Computed values

r2SCAN meta-GGA predicts that the (11-20) face of InBiTe<sub>2</sub> (space group R-3m, no. 166) (4.5 Å thick film) has a surface formation energy of 0.2 J m-2. r²SCAN+SOC gives the (110) face of Rh<sub>4</sub>Pt<sub>5</sub>Zn (space group P4/mmm, no. 123) (3.9 Å thick film) (remark: doubtful: it includes the strain energy of another functional's geometry) a surface formation energy of 2.2 J m-2.